First-principles data

Calculations on a P_N center in LaZrNO2 (space group Pnma, #62) (on 1 of 8 sublattice sites) with PET-OMat-S (machine-learned potential) yield an energy of substitution of 2.1 eV.
With DFT-PBEsol, we obtain for an Au_Mg center in MgYCu (space group Pbcm, #57) (on 1 of 8 sublattice sites) an energy of substitution of -1.3 eV.
Calculations on the (100) surface of YbMgGe (space group Pnma, #62) (10.8 Å slab) with hybrid DFT (HSE06) (remark: doubtful: this k-mesh is coarse for a metal) yield an E_vac − E_F of 2.0 eV.
With HSE06+D3(BJ), we obtain for Tl3Al2GaSe4Te2 (space group Cm, #8) a theoretical bandgap of 0.5 eV.